{"formula": "V2Nb5", "sg": "R-3m", "xc": "HSE", "DOS within ~0.2 eV of E_F [states/eV per atom]": 1.043}
{"formula": "Ca2LaTaO6", "sg": "C2/m", "xc": "r2SCAN+D3(BJ)", "average electronic part of the relative permittivity": 4.120, "long-wavelength index of refraction (isotropic average)": 2.030}